Calculated properties

An isolated sheet of ThOPo (space group P4/nmm) (2 layers) was studied in HSE06+D3(BJ), where its EA equals 4.13 eV.

Within DFT-HSE06, PbGe$_2$F$_6$ (010) (space group C2/m) (13.9 Å film) is found to have an EA of 1.87 eV.